Computed values

formula & space group & case & functional & remark & quadrupole coupling eQVzz/h of ⁹¹Zr [MHz] & field-gradient asymmetry η \\
\hline
monoclinic ZrO2 & P21/c & Si on Zr's site next to Y on Zr's site, charge 0, spin 1/2, about C1 symmetry, nucleus: Zr with 7 O at 2.05 to 2.22 Å, 2.19 Å from the atom with the most spin & HSE & a lower, rearranged state exists; the sign means little, as η is near 1 & -29.6 & 0.90 \\
ordered Hf$_{0.5}$Zr$_{0.5}$O$_{2}$ & Pc & substitutional C impurity at the O site complexed with a substitutional Sc impurity at the Hf site, polar orthorhombic phase, Hf and Zr in alternate (001) planes, charge +2, spin 1/2, on the O site with 1 Hf and 2 Zr at a mean 2.11 Å, about C1 symmetry, nucleus: Zr with 7 O at 2.09 to 2.26 Å, 3.21 Å from the atom with the most spin & HSE & the sign means little, as η is near 1 & 20.9 & 0.90 \\